DFT results

At the r2SCAN+U level, Fe15NiCdGe7O32 (Cm, #8) shows an E_form of -1.68 eV atom⁻¹.